DFT results

* decomposition of adsorbed Ir(CH2CHCH2)(CO)3 to adsorbed Ir(CO)3 and adsorbed CH2CHCH2 on Al/Ir-terminated IrAl(110): harmonic transition-state theory on r²SCAN+rVV10//rev-vdW-DF2 (remark: the same calculation in rev-vdW-DF2 missed its lab check on barriers) log10(k_1/s⁻¹), forward step, T = 200 °C 8.2, log10(k_1/s⁻¹), forward step, T = 300 °C 9.2, log10(k_1/s⁻¹), forward step, T = 400 °C 9.9, log₁₀(k_−1/s⁻¹), reverse step, per site with θ = 1 for each reacting adsorbate, T = 300 °C 4.2, log10 of the probability of reaction per surface impingement from the gas at 300 °C 0.0
* PFO* → PF* + O* on Rh(211): harmonic transition-state theory on optB88-vdW//rev-vdW-DF2 (remark: the same calculation in rev-vdW-DF2 missed its lab check on barriers; the barrier may be too low, as DFT didn't follow the whole path) log10(k_1/s⁻¹), forward step, T = 200 °C 3.8, log10(k_1/s⁻¹), forward step, T = 300 °C 5.3, log10(k_1/s⁻¹), forward step, T = 400 °C 6.3, log₁₀(k_−1/s⁻¹), reverse step, per site with θ = 1 for each reacting adsorbate, T = 300 °C 2.2
* breakdown of CHCO already adsorbed on platinum (111) into CH* and CO*: harmonic transition-state theory on optB88-vdW//rev-vdW-DF2 (remark: the same calculation in rev-vdW-DF2 missed its lab check on barriers) log10(k_1/s⁻¹), forward step, T = 200 °C 5.6, log10(k_1/s⁻¹), forward step, T = 300 °C 7.0, log10(k_1/s⁻¹), forward step, T = 400 °C 8.0, log₁₀(k_−1/s⁻¹), reverse step, per site with θ = 1 for each reacting adsorbate, T = 300 °C -1.8
* CN_ad → C_ad + N_ad on the (0001) surface of Ru: harmonic transition-state theory on rev-vdW-DF2 (remark: this method missed its lab check on barriers; the barrier may be too low, as DFT didn't follow the whole path) log10(k_1/s⁻¹), forward step, T = 200 °C -1.4, log10(k_1/s⁻¹), forward step, T = 300 °C 1.1, log10(k_1/s⁻¹), forward step, T = 400 °C 2.8, log₁₀(k_−1/s⁻¹), reverse step, per site with θ = 1 for each reacting adsorbate, T = 300 °C -6.6
* the reaction TiI* → Ti* + I* on N/Ti-terminated TiN(100): harmonic transition-state theory on optB88-vdW//rev-vdW-DF2 (remark: the same calculation in rev-vdW-DF2 missed its lab check on barriers) log10(k_1/s⁻¹), forward step, T = 200 °C 2.8, log10(k_1/s⁻¹), forward step, T = 300 °C 4.4, log10(k_1/s⁻¹), forward step, T = 400 °C 5.5, log₁₀(k_−1/s⁻¹), reverse step, per site with θ = 1 for each reacting adsorbate, T = 300 °C 12.7
* H-transfer step NH3(ad) + hfac(ad) → NH2(ad) + hfacH(ad) on the (111) facet of Ir, Hhfac: hexafluoroacetylacetone (enol), hfac: hexafluoroacetylacetonate: harmonic transition-state theory on optB88-vdW//rev-vdW-DF2 (remark: the same calculation in rev-vdW-DF2 missed its lab check on barriers; a lower minimum lies just before the saddle) log10 of the site-normalized forward rate constant in s⁻¹ at unit coverages, 200 °C 4.6, log10 of the site-normalized forward rate constant in s⁻¹ at unit coverages, 300 °C 5.9, log10 of the site-normalized forward rate constant in s⁻¹ at unit coverages, 400 °C 6.8
* acac* + O* → CH3C(O)CHC(CH2)O* + OH* on the Ni(111) surface, acac: acetylacetonate: harmonic transition-state theory on optB88-vdW//rev-vdW-DF2 (remark: the same calculation in rev-vdW-DF2 missed its lab check on barriers; no saddle was found on the path) log10 of the site-normalized forward rate constant in s⁻¹ at unit coverages, 200 °C 3.8, log10 of the site-normalized forward rate constant in s⁻¹ at unit coverages, 300 °C 5.5, log10 of the site-normalized forward rate constant in s⁻¹ at unit coverages, 400 °C 6.7, log₁₀(k_−1/s⁻¹), reverse step, per site with θ = 1 for each reacting adsorbate, T = 300 °C 6.5
* reaction Ni(CH3C(CH2)CH3)(tmeda)Cl* → Ni(tmeda)Cl* + CH3C(CH2)CH3* on Al/Ni-terminated NiAl(110), tmeda: tetramethylethylenediamine: harmonic transition-state theory on r²SCAN+rVV10//rev-vdW-DF2 (remark: the same calculation in rev-vdW-DF2 missed its lab check on barriers; further bonds break past the saddle) log10(k_1/s⁻¹), forward step, T = 200 °C 6.3, log10(k_1/s⁻¹), forward step, T = 300 °C 7.6, log10(k_1/s⁻¹), forward step, T = 400 °C 8.5, log₁₀(k_−1/s⁻¹), reverse step, per site with θ = 1 for each reacting adsorbate, T = 300 °C -0.1
* surface reaction MoO2(C2H5)Cl(ads) + H(ads) → MoO2Cl(ads) + C2H6(ads) on Mo(110): harmonic transition-state theory on optB88-vdW//rev-vdW-DF2 (remark: the same calculation in rev-vdW-DF2 missed its lab check on barriers; further bonds break past the saddle) log10 of the site-normalized forward rate constant in s⁻¹ at unit coverages, 200 °C 1.0, log10 of the site-normalized forward rate constant in s⁻¹ at unit coverages, 300 °C 3.2, log10 of the site-normalized forward rate constant in s⁻¹ at unit coverages, 400 °C 4.8, log₁₀(k_−1/s⁻¹), reverse step, per site with θ = 1 for each reacting adsorbate, T = 300 °C 4.6
* detachment of acac from SiH2 in SiH2OC(CH3)(CHC(CH3)(O))* on Cu(111), with both fragments remaining adsorbed, acac: acetylacetonate: harmonic transition-state theory on RPBE//rev-vdW-DF2 log10(k_1/s⁻¹), forward step, T = 200 °C 2.6, log10(k_1/s⁻¹), forward step, T = 300 °C 4.3, log10(k_1/s⁻¹), forward step, T = 400 °C 5.5, log₁₀(k_−1/s⁻¹), reverse step, per site with θ = 1 for each reacting adsorbate, T = 300 °C 9.4
* decomposition of surface-bound Mo(CO)5 to surface-bound Mo(CO)4 and CO on silicon-terminated tetragonal MoSi2(112): harmonic transition-state theory on RPBE//rev-vdW-DF2 log10(k_1/s⁻¹), forward step, T = 200 °C 5.5, log10(k_1/s⁻¹), forward step, T = 300 °C 6.6, log10(k_1/s⁻¹), forward step, T = 400 °C 7.4, log₁₀(k_−1/s⁻¹), reverse step, per site with θ = 1 for each reacting adsorbate, T = 300 °C 9.0
* CH3NH2* → CH3* + NH2* step on the Ni-terminated (100) facet of δ-Ni2Si, indexed with b < a < c: harmonic transition-state theory on r²SCAN+rVV10//rev-vdW-DF2 (remark: the same calculation in rev-vdW-DF2 missed its lab check on barriers) log10(k_1/s⁻¹), forward step, T = 200 °C -6.6, log10(k_1/s⁻¹), forward step, T = 300 °C -3.1, log10(k_1/s⁻¹), forward step, T = 400 °C -0.7, log₁₀(k_−1/s⁻¹), reverse step, per site with θ = 1 for each reacting adsorbate, T = 300 °C -5.8, log10 of the probability of reaction per surface impingement from the gas at 300 °C -6.3
* dissociation of adsorbed SiI3CH2CHCH2 into adsorbed SiI2CH2CHCH2 and an adsorbed I atom on Si-terminated PtSi(011) (axes b < a < c): harmonic transition-state theory on rev-vdW-DF2 (remark: this method missed its lab check on barriers; the barrier may be too low, as DFT didn't follow the whole path) log10(k_1/s⁻¹), forward step, T = 200 °C 9.2, log10(k_1/s⁻¹), forward step, T = 300 °C 9.8, log10(k_1/s⁻¹), forward step, T = 400 °C 10.2, log₁₀(k_−1/s⁻¹), reverse step, per site with θ = 1 for each reacting adsorbate, T = 300 °C -2.9, log10 of the probability of reaction per surface impingement from the gas at 300 °C 0.0
* conversion of the ring species cyclo[CH2CH2CH2CH2CH2]* to cyclo[CH2CH2CH2CH2CH]* with release of H* onto Al/Rh-terminated RhAl(110): harmonic transition-state theory on r²SCAN+rVV10//rev-vdW-DF2 (remark: the same calculation in rev-vdW-DF2 missed its lab check on barriers) log10(k_1/s⁻¹), forward step, T = 200 °C 4.4, log10(k_1/s⁻¹), forward step, T = 300 °C 5.9, log10(k_1/s⁻¹), forward step, T = 400 °C 6.9, log₁₀(k_−1/s⁻¹), reverse step, per site with θ = 1 for each reacting adsorbate, T = 300 °C 9.0, log10 of the probability of reaction per surface impingement from the gas at 300 °C -4.4
* the reaction Rh(C2H4)2(Cp)* → Rh(cyclo[CCHCHCHCH])(C2H4)2* + H* on Si-terminated MnP-type RhSi(011) (axes b < a < c): harmonic transition-state theory on r²SCAN+rVV10//rev-vdW-DF2 (remark: the same calculation in rev-vdW-DF2 missed its lab check on barriers) log10(k_1/s⁻¹), forward step, T = 200 °C 7.8, log10(k_1/s⁻¹), forward step, T = 300 °C 8.7, log10(k_1/s⁻¹), forward step, T = 400 °C 9.3, log₁₀(k_−1/s⁻¹), reverse step, per site with θ = 1 for each reacting adsorbate, T = 300 °C -2.0, log10 of the probability of reaction per surface impingement from the gas at 300 °C -0.4
* the reaction Al(C2H5)2Br* → Al(C2H5)2* + Br* on Al-terminated Al3Ta(110): harmonic transition-state theory on rev-vdW-DF2 (remark: this method missed its lab check on barriers) log10(k_1/s⁻¹), forward step, T = 200 °C 8.3, log10(k_1/s⁻¹), forward step, T = 300 °C 9.0, log10(k_1/s⁻¹), forward step, T = 400 °C 9.6, log₁₀(k_−1/s⁻¹), reverse step, per site with θ = 1 for each reacting adsorbate, T = 300 °C 11.3, log10 of the probability of reaction per surface impingement from the gas at 300 °C 0.0